At the r2SCAN meta-GGA level, a (110)-oriented surface of Ca4PbTe5 [I4/mmm, #139] (9.5 Å film) shows a surface energy of 0.34 J/m². At the r2SCAN meta-GGA level, a (100)-oriented surface of TiRh2Sn [I4/mmm, #139] (4.1 Å film) shows a mean distance to the nearest neighbour of 2.644 Å, a distance between the film's outermost nuclei of 2.756 Å and a shortest distance between two atoms of 2.593 Å. At the HSE06 hybrid DFT level, La2Rh3ZnP4 [P-4m2, #115] shows a density of states within about 0.4 eV of the Fermi level of 0.271 states/eV per atom. At the PET-OMat-S (machine-learned potential) level, a (11-20)-oriented surface of KN3 [R-3m, #166] (8.3 Å film) shows a surface energy of 0.16 J/m². At the r2SCAN meta-GGA level, Ti substituting for Al (site 3 of 4) in Al4PAs3 [Pmn21] (1 in 16) shows a net spin moment of the cell of 1 μB and a largest spin moment on one atom of 0.827 μB. At the HSE12s level, a (101)-oriented surface of ScHf4Rh5 [P4/mmm, #123] (12.6 Å film) (remark: doubtful: it includes the strain energy of another functional's geometry) shows a surface energy of 2.07 J/m². At the HSE06 hybrid DFT level, the (110) surface of Ti3Ru2Pt [P4/mmm] (6.6 Å film) shows a work function of 4.50 eV. According to r2SCAN meta-GGA, CdZn4Se3Te2 [Imm2, #44] has a hole mass (harmonic mean over directions) of 0.270 m_e. At the GGA-PBEsol level, Ba4Pb2Bi5 [P2/m] shows a volume of 37.3 Å³ per atom. According to SCAN+rVV10, a neutral scandium antisite on the rhodium site (14-fold site) in ScRh4Ga3 [R-3m, #166] (32-atom cell) has a density of states within about 0.4 eV of the Fermi level of 0.354 states/eV per atom. At the r2SCAN meta-GGA level, IrIn2O6 [Pnnm, #58] shows a density of states within about 0.4 eV of the Fermi level of 0.532 states/eV per atom. According to PET-OMAD-S (machine-learned potential), VMo2 [P21/m, #11] has a lowest optical phonon at the zone centre (negative if imaginary) of 129.9 cm⁻¹. According to GGA-PBEsol, a (100)-oriented surface of Mn3Ni [I4/mmm, #139] (3.5 Å film) has a largest spin moment on one atom of 3.748 μB. According to rev-vdW-DF2, a neutral titanium antisite on the palladium site in Ti2PdAl8 [P4/mmm, #123] (44-atom cell, from the pure elements) (remark: doubtful: it includes the strain energy of another functional's geometry) has a formation energy of 2.63 eV. At the r2SCAN meta-GGA level, a neutral Ga vacancy (site 3 of 3) in Y2IrNi3Ga4 [P-4m2] (30-atom cell) shows a density of states within about 0.4 eV of the Fermi level of 0.591 states/eV per atom. According to HSE06 hybrid DFT, a neutral vacancy on the aluminum sublattice (next to 1 As and 3 Sb) in In2Al2AsSb3 [P3m1, #156] (32-atom cell) (remark: doubtful) has a net spin moment of the cell of 0.500 μB and a largest spin moment on one atom of 0.067 μB. According to HSE06 hybrid DFT, a (110)-oriented surface of RhNi4 [I4/mmm, #139] (3.6 Å film) (remark: doubtful: it includes the strain energy of another functional's geometry) has a surface energy of 1.66 J/m². According to HSE03+SOC, tellurium incorporated on the sulfur sublattice in Ag2HgSiSSe3 [Cm, #8] (1 in 4) has a computed widest gap near the Fermi level of 0.610 eV and a computed gap between filled and empty levels of 0.610 eV. At the r2SCAN meta-GGA level, a neutral Pd interstitial in La2Pd3NiGa2 [P3m1] (32-atom cell) shows a largest shift of a host atom of 2.992 Å. At the HISS+SOC level, GeSi12C3 [Cm] shows a density of states within about 0.4 eV of the Fermi level of 0.063 states/eV per atom. According to r2SCAN+D3(BJ), selenium incorporated on the sulfur sublattice (site 2 of 2) in Y6SbP2S3 [P-1, #2] (1 in 9) has a substitution energy of 0.47 eV. According to GGA-PBEsol, mercury incorporated on the lithium sublattice in LiNbO3-type LiUO3 (1 in 8) has a substitution energy of 4.17 eV. At the r2SCAN meta-GGA level, a (100)-oriented surface of AgCuS [Pnma, #62] (7.9 Å film) shows a surface energy of 0.69 J/m². According to SCAN+rVV10, a (001)-oriented surface of Hf4TaN4 [I4/m, #87] (6.8 Å film) (remark: doubtful: it includes the strain energy of another functional's geometry) has a surface energy of 2.06 J/m². At the PET-OMat-S (machine-learned potential) level, a neutral vacancy on the manganese sublattice (site 1 of 2) in Mn3FeNi12 [Cmmm, #65] (32-atom cell, from the pure elements) shows a formation energy of 2.18 eV. At the r2SCAN meta-GGA level, Zr2TiRuN4 [P21/m, #11] shows a lattice constant a of 5.173 Å, a lattice constant b of 3.221 Å, a lattice constant c of 10.43 Å, a density of 7.449 g/cm³, a mean distance to the nearest neighbour of 2.151 Å and a β of the conventional cell of 96.21 °. According to r2SCAN meta-GGA, a neutral zinc antisite on the magnesium site (site 1 of 2) in Mg2CdZn5O8 [P3m1, #156] (48-atom cell, from the pure elements) has a formation energy of 2.43 eV. According to DFT-LDA, Zr6IrBiSb [P-6, #174] (remark: doubtful: it includes the strain energy of another functional's geometry) has an energy of mixing from Zr6IrSb2 and Zr6IrBi2 in the P-62m structure of -1.156 meV/atom. According to HSE06 hybrid DFT, a neutral vacancy on the silicon sublattice in Ba2SiSe5 [Cm, #8] (32-atom cell) (remark: doubtful: the cell, or its vacuum, may be too small for this result) has a computed widest gap near the Fermi level of 1.307 eV and a computed gap between filled and empty levels of 1.307 eV. According to HSE06+D3(BJ), Se substituting for Si in 1T-SiTe2 [P-3m1] (11.1% Se) has a density of states within about 0.4 eV of the Fermi level of 0.287 states/eV per atom. According to r2SCAN meta-GGA, a (010)-oriented surface of Pb4SnS2Se3 [Cm, #8] (4.2 Å film) has an electron affinity of 3.10 eV. According to optPBE-vdW, a neutral Ag vacancy in Ca2NiAgC [P4/mmm] (30-atom cell) has a density of states within about 0.4 eV of the Fermi level of 0.419 states/eV per atom.